DFT results

Crystal & Symmetry & Case & Theory & Remark & net magnetization [μ_B/atom] \\
\hline
CoPt4 & I4/m & - & DFT (LDA) & - & 0.55 \\
hexagonal FeInO3 & - & at 3 GPa & DFT-PBEsol & not the ground state & 0.54 \\